Computed values

crystal & symmetry & case & method & remark & result \\
\hline
Sc$_2$Zr$_4$C$_3$ & C2/m & - & PET-OMat-S (machine-learned potential) & - & cell volume per atom 17.4 A^3/atom \\
Li5HF4 & R-3m & +2% biaxial strain in the (0001) plane & RS-DDH & - & theoretical band gap E$_g$ 8.67 eV \\
CuRuNb$_2$ & Cmmm & - & r2SCAN+D3(BJ) & - & DOS within ~0.2 eV of E$_F$ 0.760 states/eV per atom; avg. Fermi velocity v$_F$ 4.747 10⁵ m/s \\
Mo$_4$WNb$_3$ & P4/mmm & - & r2SCAN+SOC & - & cell volume per atom 16.5 A^3/atom \\
Ba3Sr3B2P2O6 & P-6m2 & - & DFT-HSE06 & doubtful: it includes the strain energy of another functional's geometry & ΔH$_{mix}$ relative to Sr$_3$BPO$_3$ (P63/mmc) and Ba$_3$BPO$_3$ (P63/mmc) 15.61 meV per atom \\
SnCdAu$_2$SeTe$_3$ & Cm & - & DFT-PBEsol & - & lowest Γ-point phonon frequency excluding acoustic modes (imaginary reported as negative) 11.07 cm-1 \\
Mg2WCu3 & P4/mmm & - & DFT-PBEsol & - & bulk modulus B 116 GPa \\
Ga$_2$Ag$_2$S$_3$Te & C2 & +0.75% (010) biaxial strain & DFT-r2SCAN & - & lowest Γ-point phonon frequency excluding acoustic modes (imaginary reported as negative) 24.31 cm-1 \\